Calculations on Al_Zn in Zn₂MnPN₄ in No. 42 (1-in-8 replacement) with SOGGA (remark: doubtful: it includes the strain energy of another functional's geometry) yield a ΔE_sub of -2.4 eV.
Calculations on Te_S in HfSn₃S₂Se₆ in No. 10 (1-in-4 replacement) with MS-B86bl (remark: doubtful: it includes the strain energy of another functional's geometry) yield a ΔE_sub of 0.5 eV.
With DFT-HSE06, we obtain for P_Te in AgGaSeTe in No. 24 (1-in-8 replacement) (remark: doubtful: it includes the strain energy of another functional's geometry) a ΔE_sub of 1.5 eV.
Calculations on S_As in In₃AlAsSb₃ in No. 156 (1-in-4 replacement) with DFT-r2SCAN yield a ΔE_sub of 0.0 eV.
Calculations on Nb substituting for V in VIr2Co in P4/mmm (1 in 8) with DFT-HSE06 (remark: doubtful: it includes the strain energy of another functional's geometry) yield a ΔE_sub of -0.3 eV.
Calculations on P_Te (site 3 of 3) in Hf₄S₄SeTe₃ in No. 1 (1-in-6 replacement) with MACE-MPA-0 (machine-learned potential) (remark: doubtful: it includes the strain energy of another functional's geometry) yield a ΔE_sub of 0.8 eV.
Calculations on Y substituting for Ba in Ba2SrMgO in P4/mmm (1 in 12) with PET-OMAD-S (machine-learned potential) yield a ΔE_sub of -0.4 eV.
With PET-MAD-S 1.6 (machine-learned potential), we obtain for Ga_In in In₂SnO₅ in No. 63 (1-in-8 replacement) a ΔE_sub of -0.3 eV.
Calculations on Ba_Nb in ilmenite LiNbO₃ (1-in-8 replacement) with DFT-PBEsol yield a ΔE_sub of 7.9 eV.
Calculations on Sr_Ca in CaRuPd₂Ga₄ in No. 166 (1-in-4 replacement) with TM (remark: doubtful: it includes the strain energy of another functional's geometry) yield a ΔE_sub of 0.0 eV.
With DFT-r2SCAN, we obtain for Ga_Si (9-fold site) in BaRh₆Si₄ in No. 187 (1-in-12 replacement) a ΔE_sub of 1.3 eV.
Calculations on Bi_As (site 4 of 4) in Zr₇As₄ in No. 2 (1-in-16 replacement) with DFT (LDA) (remark: doubtful: it includes the strain energy of another functional's geometry) yield a ΔE_sub of 2.2 eV.
Calculations on Pb_Cr (4-fold site) in Cr₂₃C₆ in No. 225 (1-in-23 replacement) with DFT-HSE06 yield a ΔE_sub of 1.3 eV.
Calculations on Co substituting for Ni in RuPt2NiAl4 in I4/mmm (1 in 4) with SOGGA yield a ΔE_sub of 0.1 eV.
With PET-OMat-S+D3(BJ) (machine-learned potential), we obtain for Ru_Sn in SnS₂ in No. 141 (1-in-8 replacement) a ΔE_sub of 0.8 eV.
With DFT-r2SCAN, we obtain for Hg_Zn in ZnBi₂MnO₆ in No. 146 (1-in-4 replacement) a ΔE_sub of 3.5 eV.
Calculations on I_Te (site 2 of 2) in La₆GeTe₃S₂ in No. 12 (1-in-9 replacement) with DFT-r2SCAN yield a ΔE_sub of 0.8 eV.
Calculations on Te substituting for Se (site 2 of 2) in Ti3S4Se2 in P3m1 (1 in 8) with r²SCAN+SOC (remark: doubtful: it includes the strain energy of another functional's geometry) yield a ΔE_sub of 0.7 eV.
Calculations on Sc substituting for Ti in TiSe2O6 in R3 (1 in 4) with DFT (LDA) (remark: doubtful: it includes the strain energy of another functional's geometry) yield a ΔE_sub of 0.6 eV.
With DFT-PBEsol, we obtain for Ge_As in Y₄SbAsSe₂ in No. 10 (1-in-4 replacement) a ΔE_sub of 1.0 eV.
Calculations on Br_I (5-fold site) in KSnFI₂ in No. 11 (1-in-12 replacement) with rVV10 yield a ΔE_sub of -0.3 eV.
With optB88-vdW, we obtain for Ru_Pt in PtTe in No. 166 (1-in-14 replacement) (remark: doubtful: it includes the strain energy of another functional's geometry) a ΔE_sub of 1.2 eV.
With DFT-HSE06, we obtain for Co_Al (next to 8 Al and 4 Ti) in HfGa2-type TiAl₂ (1-in-16 replacement) a ΔE_sub of 1.0 eV.
Calculations on Cu_Ru (next to 3 Pt and 9 Ru) in Ru₅Pt in No. 189 (1-in-30 replacement) with DFT-r2SCAN yield a ΔE_sub of 0.9 eV.